Simulation summary

ML WS2 on a VSe2 electrode was studied in r²SCAN+rVV10, where its work of adhesion W_adh for rigid separation equals 0.296 J m-2, its interfacial separation d_int equals 3.41 angstrom, its work function Φ of the contact equals 5.22 eV and its ΔE_vac on adding the sheet equals -0.0769 eV.